Simulation summary

With DLPNO-CCSD(T)/CBS//B3LYP-D4 plus ωB97M-V/SMD solvation, we obtain for the conversion of Ga(OH)2(NHGaCl2(H2O))(H2O) into Ga(OH)2(NH2)(H2O) and GaFCl2(H2O) by reaction with HF in water (1 M undissociated species in pure water, implicit solvent only) (remark: checked against only a few measurements; the continuum hydrates HF too weakly) a Gibbs free energy of reaction at 25 °C of -33.9 kJ/mol.
Calculations on the aqueous reaction HF + Si(OH)3(SiH2F) → SiH3F + SiF(OH)3 (undissociated molecules at 1 mol/L in pure water, no explicit solvent) with PBE0-D3(BJ)/SMD//B3LYP-D4 (remark: checked against only a few measurements; the continuum hydrates HF too weakly) yield a Gibbs free energy of reaction at 25 °C of -150.7 kJ/mol.